Computed values

According to r2SCAN, Te4O9 [R-3] has a computed band-gap energy of 2.81 eV.
At the AM05 level, LaYO3 [P-3m1] (5 GPa) shows a computed band-gap energy of 3.95 eV.